Within rev-vdW-DF2//r2SCAN+rVV10, the etch step (*Si)(*SiF)2SiF + H2O(g) → (*Si)(*SiF)2Si(OH) + HF(g) (H2O replacing F) on Si(110):F (1 F per top Si) (1.25 nm² cell) (remark: r2SCAN+rVV10 missed its lab check on barriers) is found to have an activation barrier (from the adsorbed state) of 1.03 eV, a transition-state energy (relative to the separated reactants) of 0.67 eV and a reverse barrier (from the adsorbed products) of 0.30 eV.